DFT results

Formula, Space group, Method, Result
BaWO4, P2_1/m, r²SCAN, average Bader charge of Ba 1.67 e; average Bader charge of W 3.05 e; average Bader charge of O -1.18 e
MnAmS3, Pnma, r²SCAN, average Bader charge of Mn 1.33 e; average Bader charge of Am 1.66 e; average Bader charge of S -1.00 e